Calculated properties

Task: estimate the HSE06 result for a Be-for-In substitution in cubic In2O3 (charge +1, spin 1, on the In site with 6 O at a mean 2.19 Å, about C1 symmetry, nucleus: In with 6 O at 2.11 to 2.25 Å, 2.25 Å from the atom with the most spin) (remark: a lower, rearranged state exists; the isotropic part lacks core polarization).
Answer: A_iso(¹¹⁵In) -31.1 MHz and axial component of the ¹¹⁵In hyperfine tensor, (A∥ − a_iso)/2 -1.12 MHz